Calculated properties

Calculations on Ru<sub>3</sub>OsTe<sub>4</sub>Se<sub>4</sub> (C2/m, no. 12) (+1.5% uniaxial strain along [100]) with DFT (r2SCAN) yield a longest center-to-vertex distance in the Os coordination polyhedron of 2.612 Å and an average lateral strain of -0.387 %.

With DFT (r2SCAN), we obtain for Zr8OsRu (P-1) (-0.8% uniaxial strain along [001]) a longest center-to-vertex distance in the Os coordination polyhedron of 2.827 Å and an average lateral strain of 0.232 %.